| Formula | Theory | d(Si-C) for the reacting bond of reactant 1 [Å] | Mayer bond order (MBO) of the reactive Si–C bond in the first reactant | net charge on the Si atom in reactant 1 by Hirshfeld partitioning [e] | r(H-Cl) for the reacting bond of reactant 2 [Å] | Mayer bond order of the reacting H-Cl bond in the second reactant |
|---|---|---|---|---|---|---|
| gas-phase protolysis Si(CH3)3(N(CH3)2) + HCl → SiCl(CH3)2(N(CH3)2) + CH4 | ωB97X-D3(BJ) | 1.87 | 1.13 | 0.41 | 1.28 | 0.99 |